First-principles data

## the gas-phase dissociation MoH2F2 → MoH2F + F
CCSD(T)//ωB97X-D3(BJ) results
remark: not checked against measurements; a ground state's spin is unsure
bond dissociation energy at 0 K: 5.37 eV

## removal of one hydrogen atom from an isolated RuH(PF<sub>3</sub>)<sub>4</sub> molecule to leave Ru(PF<sub>3</sub>)<sub>4</sub>
PBE0-D3(BJ)//ωB97X-D3(BJ) results
remark: not checked against measurements
bond dissociation energy at 0 K: 2.73 eV

## removal of one fluorine atom from an isolated HfF<sub>2</sub> molecule to leave HfF
B2GP-PLYP-D3(BJ)//ωB97X-D3(BJ) results
remark: not checked against measurements; the spin-orbit correction may lower a closed shell slightly too much
bond dissociation energy at 0 K: 6.75 eV

## the gas-phase dissociation Sn(O)H → SnO + H
B2GP-PLYP-D3(BJ)//ωB97X-D3(BJ) results
remark: not checked against measurements
bond dissociation energy at 0 K: 0.36 eV

## vapor-phase RhI(CO)<sub>2</sub> splitting into neutral RhI(CO) and CO fragments
ωB97M-V//ωB97X-D3(BJ) results
remark: not checked against measurements; unsure, as CCSD(T) disagrees; a ground state's spin is unsure
bond dissociation energy at 0 K: 1.67 eV

## vapor-phase B<sub>2</sub>(OH)<sub>4</sub> splitting into neutral HOBB(OH)<sub>2</sub> and OH fragments, parent molecule: tetrahydroxydiboron
PBE0-D3(BJ)//ωB97X-D3(BJ) results
remark: not checked against measurements
bond dissociation energy at 0 K: 6.12 eV

## gas-phase dissociation SbH2(SMe) → SbH(SMe) + H
PBE0-D3(BJ)//ωB97X-D3(BJ) results
remark: not checked against measurements
bond dissociation energy at 0 K: 2.56 eV

## gas-phase dissociation MoOCl(OtBu) → MoO(OtBu) + Cl
ωB97M-V//ωB97X-D3(BJ) results
remark: not checked against measurements
bond dissociation energy at 0 K: 4.37 eV

## gas-phase dissociation ZnH(SiMe3) → Zn(SiMe3) + H
r2SCAN-D4//ωB97X-D3(BJ) results
remark: not checked against measurements
bond dissociation energy at 0 K: 3.12 eV

## gas-phase dissociation Mo(O)Et → MoEt + O
PBE0-D3(BJ)//ωB97X-D3(BJ) results
remark: not checked against measurements
bond dissociation energy at 0 K: 5.86 eV

## removal of one fluorine atom from an isolated YFCl<sub>2</sub> molecule to leave YCl<sub>2</sub>
r2SCAN-D4//ωB97X-D3(BJ) results
remark: not checked against measurements
bond dissociation energy at 0 K: 6.79 eV

## gas-phase dissociation TaCl(OEt) → TaCl + OEt
PBE0-D3(BJ)//ωB97X-D3(BJ) results
remark: not checked against measurements; a ground state's spin is unsure; a structure keeps a stray imaginary mode
bond dissociation energy at 0 K: 5.35 eV

## gas-phase dissociation InCl2(dmp) → InCl(dmp) + Cl, dmp: 3-dimethylaminopropyl
PBE0-D3(BJ)//ωB97X-D3(BJ) results
remark: not checked against measurements
bond dissociation energy at 0 K: 4.16 eV

## the gas-phase dissociation CrOF2 → CrOF + F
B2GP-PLYP-D3(BJ)//ωB97X-D3(BJ) results
remark: not checked against measurements; spin-contaminated
bond dissociation energy at 0 K: 4.96 eV

## removal of one fluorine atom from an isolated SnOF<sub>2</sub> molecule to leave SnOF
B2GP-PLYP-D3(BJ)//ωB97X-D3(BJ) results
remark: not checked against measurements
bond dissociation energy at 0 K: 3.73 eV

## removal of one hydrogen atom from an isolated GaHI molecule to leave GaI
ωB97M-V//ωB97X-D3(BJ) results
remark: not checked against measurements
bond dissociation energy at 0 K: 1.02 eV

## gas-phase dissociation IrCp(CO)(NCMe) → IrCp(NCMe) + CO, NCMe: acetonitrile
PBE0-D3(BJ)//ωB97X-D3(BJ) results
remark: not checked against measurements
bond dissociation energy at 0 K: 2.94 eV

## gas-phase dissociation GeMe3(OSiMe3) → GeMe2(OSiMe3) + CH3
r2SCAN-D4//ωB97X-D3(BJ) results
remark: not checked against measurements
bond dissociation energy at 0 K: 3.15 eV

## the gas-phase dissociation ZnEt2(AsH3) → ZnEt2 + AsH3
ωB97M-V//ωB97X-D3(BJ) results
remark: not checked against measurements
bond dissociation energy at 0 K: 0.10 eV

## removal of one chlorine atom from an isolated CClBr<sub>2</sub>I molecule to leave CBr<sub>2</sub>I
r2SCAN-D4//ωB97X-D3(BJ) results
remark: not checked against measurements
bond dissociation energy at 0 K: 2.69 eV

## the gas-phase dissociation RuF3(OH) → RuF2(OH) + F
r2SCAN-D4//ωB97X-D3(BJ) results
remark: not checked against measurements; a ground state's spin is unsure
bond dissociation energy at 0 K: 3.94 eV

## the gas-phase dissociation Ru(PhEt)(cod) → Ru(PhEt) + cod, PhEt: ethylbenzene, cod: 1,5-cyclooctadiene
r2SCAN-D4//ωB97X-D3(BJ) results
remark: not checked against measurements
bond dissociation energy at 0 K: 3.91 eV

## gas-phase dissociation CuCp(SMe2) → Cu(SMe2) + Cp
r2SCAN-D4//ωB97X-D3(BJ) results
remark: not checked against measurements
bond dissociation energy at 0 K: 3.39 eV